Computed values

Crystal; System; Method; Remark; Co 2p3/2 chemical shift referenced to the substrate's own Co 2p3/2 line [eV]
bare Co(0001); "surface Co atom (bonded to 2 H and 9 Co; 0.1 Å above the adsorbate-free surface's top heavy atom) beside reacted Si2H6 (split into H4Si2 (on Co) and 2 × H (on Co)), coverage 1.19 per nm²"; PBEsol ΔSCF on r²SCAN+rVV10 geometries; "its lab check passed, but had no case like this; other products may be lower; about the mean of a spin-split line"; -0.17